At the HSE06 level, C on O's site next to Si on In's site in bixbyite In2O3 (Ia-3) (remark: C_O–Si_In(+5) has rearranged away from the named sites; C_O–Si_In(+5) may not be converged; C_O(+6) may not be converged) shows a binding energy of the complex (EF at midgap, energy released on pairing) of 0.64 eV.
At the r²SCAN level, a randomly mixed alloy of Cu2Zn0.5Fe0.5SnS4 (I-42m) shows a volume per atom of 20 Å³/atom.
According to r²SCAN+U, the (100) surface of SrCo4O8 (C2/m) (ending in 2 O over 2 Co, from the bulk band edges) has an E_vac − E_CBM of 5.6 eV.
According to r²SCAN+rVV10, the (110) RuLa5Te2 surface (Pbam) (terminated by La over La and Te) has an electron work function of 2.7 eV.
According to HSE06, a zinc interstitial (Zn_i) in Zn2CdTe3 (Cc) has a (+/2+) thermodynamic transition level above the valence band edge of 1.37 eV, a (+/2+) thermodynamic transition level below the conduction band edge of 0.64 eV, a (0/+) thermodynamic transition level above the valence band edge of 1.55 eV and a (0/+) thermodynamic transition level below the conduction band edge of 0.46 eV.
According to HSE06, hydrogen at an interstitial site (H_i) in chalcopyrite Ga0.5Al0.5N has a (−/+) thermodynamic transition level above the valence band edge of 2.97 eV and a (−/+) thermodynamic transition level below the conduction band edge of 1.26 eV.
According to r²SCAN, the (21-34) TlKO2 surface (R-3m) (terminated by TlKO2 over TlKO2, from the bulk band edges) has an E_vac − E_VBM of 4.7 eV.
At the HSE06 level, the (010) CrSbP2O8 surface (P21/m) (terminated by 2 O over CrSbP2O4, from the bulk band edges) shows an E_vac − E_VBM of 8.3 eV.